[r2SCAN+SOC] Ti4AgZn (110) in P4/mmm, film 6.2 angstroms in thickness: near-Fermi-level density of states (DOS, window half-width ≈ 0.2 eV) = 1.450 states/eV per atom
[DFT-r2SCAN] TaW4Mo4, (100) thin film, roughly 10 angstroms thick, using the ordered phase's crystallographic axes, outermost molybdenum atoms replaced by chromium: near-Fermi-level density of states (DOS, window half-width ≈ 0.2 eV) = 0.738 states/eV per atom, degree of spin polarisation around E_F = 4.44 %, largest local magnetic moment (spin contribution) = 3.364 μ_B
[DFT (LDA)] VRh3 (0001) in P63/mmc, film 6.4 angstroms in thickness: near-Fermi-level density of states (DOS, window half-width ≈ 0.2 eV) = 1.240 states/eV per atom
[DFT-HSE06] D022 MoNi3: near-Fermi-level density of states (DOS, window half-width ≈ 0.2 eV) = 0.543 states/eV per atom, average Fermi velocity = 4.370 10⁵ m/s
[DFT-PBEsol] Ca4Pt2Pd in R-3m, (10-11) surface, 8.3 Å film: near-Fermi-level density of states (DOS, window half-width ≈ 0.2 eV) = 0.477 states/eV per atom
[OFR2] Ca2LaNi in P4mm: near-Fermi-level density of states (DOS, window half-width ≈ 0.2 eV) = 0.963 states/eV per atom, average Fermi velocity = 2.555 10⁵ m/s
[DFT-PBEsol] Ru4CoAl5 (110) in P4/mmm, film 6.3 angstroms in thickness: near-Fermi-level density of states (DOS, window half-width ≈ 0.2 eV) = 1.060 states/eV per atom, degree of spin polarisation around E_F = -8.63 %, largest local magnetic moment (spin contribution) = 0.589 μ_B
[DFT-r2SCAN] SrCu3Ge2 in C2/m, (100) surface, 21.3 Å film: near-Fermi-level density of states (DOS, window half-width ≈ 0.2 eV) = 0.443 states/eV per atom
[r2SCAN-L] MgTi2Ga2 in P4/mbm, (100) surface, 6.9 Å film: near-Fermi-level density of states (DOS, window half-width ≈ 0.2 eV) = 0.924 states/eV per atom
[DFT (LDA)] MgLaGa2Al (100) in I-4m2, film 4.3 angstroms in thickness: near-Fermi-level density of states (DOS, window half-width ≈ 0.2 eV) = 0.642 states/eV per atom
[DFT-PBEsol] GdHg, (110) thin film, roughly 13 Å in thickness, outermost Gd sites occupied by Mn: near-Fermi-level density of states (DOS, window half-width ≈ 0.2 eV) = 1.028 states/eV per atom, degree of spin polarisation around E_F = -10.87 %, largest local magnetic moment (spin contribution) = 7.095 μ_B
[BEEF-vdW] Sr3Zn2Sn4 in C2/m: near-Fermi-level density of states (DOS, window half-width ≈ 0.2 eV) = 0.251 states/eV per atom